Compound  Symmetry  System  Functional  Remark  Classical capture barrier from the configuration-coordinate curves (electron capture at charge +1) [eV]  Marcus capture barrier (electron capture at charge +1) [eV]
monoclinic hafnium dioxide  P2_1/c, #14  rhodium interstitial defect (Rh_i), total magnetic moment 0 μB for q = +1 and 1 μB for q = 0  DFT (r2SCAN)  one charge is never the lowest (negative U); from an extrapolated curve; such barriers missed their lab check, and real ones can be far lower  0.03  0.04